Calculated properties

Calculations on alpha-cristobalite silicon dioxide with GGA-PBE yield an energy relative to the C2/c phase of -1.39 meV per atom.